Calculated properties

Crystal & Case & Method & Remark & Result \\
\hline
α-cristobalite SiO₂(101) surface with 4.9 single silanol groups/nm² & reaction O-Si(OEt)3* + N2H4 → O-Si(OEt)2(NHNH2)* + EtOH (co-reactant's ligand exchange; following O-H* + Si(OEt)4 → O-Si(OEt)3* + EtOH; the grafted Si is bonded to one O of the surface), simulation cell of area 1.63 nm² & transition-state theory on rev-vdW-DF2//r2SCAN+rVV10 & r2SCAN+rVV10 missed its lab check on barriers; a higher saddle may lie on the way; the products lie above the transition state & log_10 r for barrier crossing from the gas phase (r in s⁻¹ per unoccupied site, p = 1 Torr, T = 100 °C) -4.4; log_10 r for barrier crossing from the gas phase (r in s⁻¹ per unoccupied site, p = 1 Torr, T = 200 °C) -3.4; log_10 r for barrier crossing from the gas phase (r in s⁻¹ per unoccupied site, p = 1 Torr, T = 300 °C) -2.7; log_10 r for barrier crossing from the gas phase (r in s⁻¹ per unoccupied site, p = 1 Torr, T = 400 °C) -2.2; base-10 log of the elementary-step rate constant, in s⁻¹, from the adsorbed initial state at 100 °C -4.1; base-10 log of the elementary-step rate constant, in s⁻¹, from the adsorbed initial state at 200 °C -0.9 \\
F-terminated Ge(111) with one F per top-layer Ge atom & etch step (*Ge)3GeF + H2O(g) → (*Ge)3Ge(OH) + HF(g) (H2O replacing F), cell area 1.25 nm² & transition-state theory on ωB97M-V//r2SCAN+rVV10 with a CCSD(T) cluster correction & r2SCAN+rVV10 missed its lab check on barriers & log10 of the pseudo-first-order rate constant in s⁻¹ per free site, from the gas at 1 Torr and 25 °C -3.2; log10 of the pseudo-first-order rate constant in s⁻¹ per free site, from the gas at 1 Torr and 250 °C -1.1; log10 of the pseudo-first-order rate constant in s⁻¹ per free site, from the gas at 1 Torr and 600 °C 0.2; log10 of the kinetic constant in s⁻¹ for the adsorbed molecule passing over the barrier at 25 °C -1.3; log10 of the kinetic constant in s⁻¹ for the adsorbed molecule passing over the barrier at 250 °C 4.3; log10 of the kinetic constant in s⁻¹ for the adsorbed molecule passing over the barrier at 600 °C 7.3 \\
Al(111) at zero adsorbate coverage & etch step CF4(g) → CF2 (on 1 Al) + 2 F (each on 1 Al) (CF4 breaking its C-F bond), cell area 1.10 nm² & transition-state theory on r2SCAN+rVV10 & not checked against measurements & log10 of the pseudo-first-order rate constant in s⁻¹ per free site, from the gas at 1 Torr and 25 °C -15.1; log10 of the pseudo-first-order rate constant in s⁻¹ per free site, from the gas at 1 Torr and 250 °C -7.0; log10 of the pseudo-first-order rate constant in s⁻¹ per free site, from the gas at 1 Torr and 600 °C -2.4; log10 of the kinetic constant in s⁻¹ for the adsorbed molecule passing over the barrier at 25 °C -7.4; log10 of the kinetic constant in s⁻¹ for the adsorbed molecule passing over the barrier at 250 °C 1.4 \\
Si(111), with one OH on each top Si atom & etch step (*Si)3Si(OH) + HCl(g) → (*Si)2SiCl(OH) + *SiH (HCl breaking the Si-Si back bond), 1.15 nm² cell & transition-state theory on HSE06-D3(BJ)//r2SCAN+rVV10 with a CCSD(T) cluster correction & r2SCAN+rVV10 missed its lab check on barriers; a higher saddle may lie on the way; a lower path may exist; the saddle covers only a later part of the step & common logarithm of the rate in s⁻¹ per empty site for crossing the barrier from the gas at 1 Torr and 25 °C -19.6; common logarithm of the rate in s⁻¹ per empty site for crossing the barrier from the gas at 1 Torr and 250 °C -10.2; common logarithm of the rate in s⁻¹ per empty site for crossing the barrier from the gas at 1 Torr and 600 °C -5.0; log base 10 of the per-second reaction rate constant of the adsorbed species at 25 °C -14.2; log base 10 of the per-second reaction rate constant of the adsorbed species at 250 °C -2.4; log base 10 of the per-second reaction rate constant of the adsorbed species at 600 °C 3.9 \\